Simulation summary

Ce2Os (001) in I4/mmm by PBE -> work function 3.0 eV